Calculated properties

compound	system	theory	remark	initial-state chemical shift of the In 1s binding energy from its mean in the defect-free film [eV]	initial-state contribution to the In 1s binding energy shift, referenced to the same atom with no defect present [eV]
amorphous InGaZnO4 generated with a cooling rate of 270 K/ps	In atom (bonded to 5 O and 1 H; to 5 O without the defect; 2.10 Å from the defect) at two interstitial H from a split H2 (charge 0; as one H on metal and a hydroxyl; the metals nearest to either H are Zn at 1.7 Å, In at 2.1 Å, Zn at 2.5 Å, Zn at 2.5 Å and In at 2.7 Å)	r2SCAN	not checked against measurements; a learned potential made the glass; with the core hole its sign may differ	-0.32	-0.09
amorphous In-Ga-Zn-O (In:Ga:Zn = 4:1:1)	In atom (bonded to 6 O; 3.68 Å from the defect) at an O vacancy (charge +2; the missing O was bonded to 4 In; nearest metals In at 2.2 Å, In at 2.4 Å, In at 2.5 Å, In at 2.7 Å and In at 3.6 Å)	r2SCAN	not checked against measurements; a learned potential made the glass; without the cell's charged background, about 0.2 eV higher per unit of positive charge; with the core hole its sign may differ	0.11	0.24
amorphous In-Zn oxide (In:Zn = 2:1)	In atom (bonded to 5 O; 3.93 Å from the defect) at interstitial H (charge -1; as a hydroxyl; nearest metals Zn at 2.5 Å, Zn at 2.6 Å, Zn at 2.6 Å, In at 2.7 Å and In at 2.8 Å)	r2SCAN	not checked against measurements; a learned potential made the glass; it may ionize in a larger cell; metals trap two of the electrons, and in HSE06 such forms are almost never as stable as charge +1; without the cell's charged background, about 0.2 eV higher per unit of positive charge; with the core hole its sign may differ	0.31	0.00
amorphous In-Ga oxide (In:Ga = 2:1)	In atom (bonded to 5 O; to 6 O without the defect; 2.54 Å from the defect) at interstitial H (charge +1; as a hydroxyl; nearest metals In at 2.5 Å, Ga at 2.6 Å, In at 2.6 Å, Ga at 2.8 Å and In at 2.8 Å)	r2SCAN	not checked against measurements; a learned potential made the glass; without the cell's charged background, about 0.2 eV higher per unit of positive charge; with the core hole its sign may differ	0.64	0.18